Simulation summary

- β-silicon carbide, yttrium atom occupying a silicon lattice site (Y<sub>Si</sub>), charge -1: r2SCAN + T-matrix (remark: not checked against measurements; the defect's scattering is probably a little low; a charged defect's resonance can depend on the cell's size) lowest phonon resonance frequency (sharp or broad resonance) in the scattering phase shifts 4.2 THz